Compound & Space group & Case & Theory & Remark & Formation energy E_f [eV] \\
\hline
trigonal Ti3Al3Si2C4 & P-3m1 & neutral titanium antisite on the aluminum site (6-fold site), 48-site supercell, all Δμ = 0 relative to the elemental phases & WC & doubtful: it includes the strain energy of another functional's geometry & -2.71 \\